DFT results

crystal & symmetry & system & method & calculated band gap [eV] \\
\hline
AlAgLa4 & P4/mmm & (110) surface plane, 5.4 Å thick & HSE06 & 0.00 \\